Compound	Space group	System	Theory	Remark	net spin moment [μB per atom]
cesium yttrium manganese chloride (CsYMnCl₆)	P312	-	BEEF-vdW	-	0.56
Pb₄MnSe₂Te₃	I4mm	+2.4% biaxial (001) strain at constant perpendicular cell length	r2SCAN	not the ground state	0.50
lanthanum manganese germanide (LaMnGe)	Pmmn	parallel spin alignment	HISS	-	1.30
intermetallic Sr₂Rh₄NiBi₃	P-4m2	-	mBEEF	-	0.12